[HSE06 on r2SCAN geometries] amorphous Ga2O3, O atom (neighbours Ga at 1.82 Å (which has 4 O), Ga at 1.88 Å (5 O), Ga at 1.93 Å (4 O); 2.4 Å from the defect) at an O vacancy holding one H (charge -1; as H on metal; the missing O was bonded to 3 Ga; nearest metals Ga at 1.4 Å, Ga at 1.5 Å, Ga at 2.6 Å, Ga at 2.8 Å and Ga at 3.4 Å) (remark: such values missed their lab check; a learned potential made the glass; the structure isn't a minimum in HSE06; metals trap two of the electrons): ¹⁷O QCC (C_Q) = 6.05 MHz, quadrupole asymmetry parameter η = 0.42